Calculated properties

F-bearing amorphous SiO2, rearranged, one impact of a neutral 50 eV Ar atom, impinging along the normal, 0.1 Å off the middle of the widest gap between top atoms, lateral distances 1.84 Å to F sitting 0.5 Å below the top and 1.56 Å to O sitting 1.2 Å below the top, 0 K slab, depths referenced to the host's top atom (positive below, negative above) by r2SCAN molecular dynamics (remark: the total energy wasn't well conserved; one trajectory, not a mean; a learned potential made the glass) -> PE gain (t = 539.3 fs) 13.09 eV
a-HfO2 dosed with 7.5 HBr per nm², starting from the bare surface, recoil ejection of Br from the surface, kick along the outward normal to the Br atom, which has no covalent bonds to the surface and lies 2.23 Å below the highest atom, 1.19 nm² cell at 0 K, one trajectory after a recoil of 5.44 eV by r2SCAN molecular dynamics (remark: a learned potential made the glass) -> PE gain (t = 119.8 fs) 3.17 eV, PE gain (t = 142.3 fs) 3.37 eV, PE gain (t = 164.8 fs) 3.51 eV
initially bare cubic TaN(100), then modified (N replaced by 3 F: 5.2 per nm²), recoil ejection of F from the surface, PKA: outermost F with 2 F–Ta bonds to the surface, E_PKA = 6.396 eV, direction: outward normal, cell: 0.77 nm², temperature: 0 K, one trajectory by r2SCAN molecular dynamics (remark: the fragment may still share charge with the slab where its flight was stopped) -> PE gain (t = 6.85 fs) 0.91 eV, PE gain (t = 14.51 fs) 2.26 eV, PE gain (t = 21.83 fs) 3.16 eV, PE gain (t = 31.92 fs) 3.95 eV, PE gain (t = 43.36 fs) 4.38 eV, PE gain (t = 53.7 fs) 4.53 eV
Br-passivated 2×1 Si(100) surface with each dimer atom capped by a single Br, one impact of a neutral 25 eV Cl atom, normal incidence, aimed 0.1 Å from the highest Si atom, on a line passing 0.77 Å from an Br 2.1 Å above the top and 0.10 Å from an Si at the top, slab at 0 K, depths below the host's highest atom, negative above it by r2SCAN molecular dynamics (remark: one trajectory, not a mean) -> PE gain (t = 180 fs) 15.30 eV, PE gain (t = 600 fs) 9.90 eV
bare germanium (100) with p(2×2) dimer buckling, one impact of a neutral 15 eV Ar atom, θi = 0°, b = 1.00 Å from Ge at −1.6 Å and 1.57 Å from Ge at −3.0 Å relative to the top, T_slab = 0 K, depth positive below the host's top atom and negative above by r2SCAN molecular dynamics (remark: one trajectory, not a mean) -> PE gain (t = 252.5 fs) 6.79 eV, PE gain (t = 546.5 fs) 4.80 eV
reconstructed OH-terminated amorphous InGaZnO4 after addition of HF at 0.9 per nm², recoil ejection of GaF from the surface, 1.16 nm² cell, 0 K, one simulation of a 13.96 eV kick along the outward normal to the whole GaF unit, which is anchored by 4 Ga-O bonds and whose Ga sits 1.70 Å below the top atom by r2SCAN molecular dynamics (remark: a learned potential made the glass) -> PE gain (t = 10.3 fs) 1.13 eV, PE gain (t = 19.3 fs) 2.38 eV, PE gain (t = 31.3 fs) 3.90 eV, PE gain (t = 43.3 fs) 5.09 eV, PE gain (t = 58.3 fs) 6.41 eV, PE gain (t = 76.3 fs) 6.93 eV
clean Cu(111) surface, one impact of a neutral 50 eV Ar atom, incidence angle 30° from the surface normal, impact parameters 0.44 and 1.77 Å to two top-layer Cu atoms, slab at 0 K, depth measured from the topmost host atom, positive inward by r2SCAN molecular dynamics (remark: one trajectory, not a mean) -> PE gain (t = 0.8 fs) -0.03 eV, PE gain (t = 5 fs) -0.02 eV, PE gain (t = 9.2 fs) 0.11 eV, PE gain (t = 13.4 fs) 0.69 eV, PE gain (t = 17.7 fs) 4.15 eV, PE gain (t = 22.5 fs) 27.60 eV
uncovered amorphous Al2O3 surface, one impact of a neutral 25 eV Ar atom, impinging along the normal, 0.1 Å off the middle of the widest gap between top atoms, lateral distances 0.60 Å to O sitting 1.6 Å below the top and 1.78 Å to Al sitting 1.7 Å below the top, 0 K slab, depths referenced to the host's top atom (positive below, negative above) by r2SCAN molecular dynamics (remark: the total energy wasn't well conserved; one trajectory, not a mean; a learned potential made the glass) -> PE gain (t = 45.1 fs) 13.80 eV, PE gain (t = 86.9 fs) 14.35 eV, PE gain (t = 137.7 fs) 13.43 eV, PE gain (t = 173.8 fs) 10.22 eV, PE gain (t = 189.9 fs) 9.42 eV, PE gain (t = 221.6 fs) 9.42 eV
one-layer-thick 2D WSe2, one impact of a neutral 35 eV Ar atom, θi = 0° from the normal, aim point 0.1 Å off the center of the widest top-layer gap, impact parameter b = 1.81 Å (top Se) and 1.94 Å (top Se), T_slab = 0 K, depth = 0 at the topmost host atom, positive downward by r2SCAN molecular dynamics (remark: one trajectory, not a mean) -> PE gain (t = 1 fs) -0.02 eV, PE gain (t = 6 fs) 0.11 eV, PE gain (t = 11 fs) 0.93 eV, PE gain (t = 16.2 fs) 4.02 eV, PE gain (t = 21.7 fs) 11.03 eV, PE gain (t = 22.9 fs) 12.72 eV
fluorinated monoclinic ZrO2(-111), with 18.0 F per nm², recoil ejection of ZrF from the surface, kick along the outward normal to the group ZrF as a whole with ligands that it shared with its neighbours, which has 3 Zr-O, 3 Zr-F and 1 F-Zr bonds to the surface and whose Zr lies 2.30 Å below the highest atom, 1.33 nm² cell at 0 K, one trajectory after a recoil of 17.5 eV by r2SCAN molecular dynamics (remark: may be off, as the trajectory didn't conserve energy well) -> PE gain (t = 9.58 fs) 1.80 eV, PE gain (t = 20.17 fs) 3.56 eV, PE gain (t = 31.73 fs) 4.15 eV, PE gain (t = 43.32 fs) 5.09 eV, PE gain (t = 56.1 fs) 6.97 eV, PE gain (t = 73.77 fs) 8.25 eV
initially clean Mo(100) with 7.6 S atoms added per nm², recoil ejection of Mo from the surface, single MD trajectory, 8.432 eV outward normal recoil of Mo (9 Mo-Mo, 4 Mo-S surface bonds, depth 1.25 Å below the top atom), cell area 0.79 nm², 0 K by r2SCAN molecular dynamics -> PE gain (t = 135.08 fs) 6.41 eV, PE gain (t = 177.55 fs) 6.92 eV, PE gain (t = 237 fs) 7.41 eV
GaN(0001) with an Cl to top-Ga ratio of 3:4, one impact of a neutral 35 eV Ar atom, incidence: normal, impact parameters: 1.42 Å (Cl, 1.8 Å above origin) and 0.16 Å (Ga, 0.1 Å below origin), slab temperature: 0 K, depth origin: topmost host atom, positive downward by r2SCAN molecular dynamics (remark: the total energy wasn't well conserved; one trajectory, not a mean) -> PE gain (t = 34.6 fs) 9.94 eV, PE gain (t = 39.3 fs) 14.53 eV, PE gain (t = 58.1 fs) 16.48 eV, PE gain (t = 108.5 fs) 21.41 eV, PE gain (t = 147.5 fs) 16.62 eV, PE gain (t = 172.2 fs) 15.46 eV